Calculations on Nb3S4(10-10) [P63/m]/DyH2(111) [Fm-3m] with r2SCAN+rVV10 yield a work of separation of 1.70 J/m², a shortest distance across of 2.04 Å and a contact potential of 2.16 eV.
With r2SCAN+rVV10, we obtain for Ti3O(0001) [P-31c]/LaP(100) [Fm-3m] (remark: this method failed a lab check: work of separation) a work of separation of 2.34 J/m².